Calculated properties

Q: What does r²SCAN give for Pb₅ZnTe₆ (space group C2/m)?
A: The volume is 33 Å³/atom.

Task: estimate the SevenNet-l3i5 (machine-learned potential) result for a 2D slab of Ge₂SSe (space group P2₁/m) (1 layer) (remark: doubtful: it includes the strain energy of another functional's geometry).
Answer: formation energy -0.2 eV/atom